Computed values

## Sn₆Ge₉Si [Cm], neutral germanium self-interstitial (Geᵢ), 32-atom supercell
HSE results
density of states within about 0.4 eV of the Fermi energy: 0.228 states/eV per atom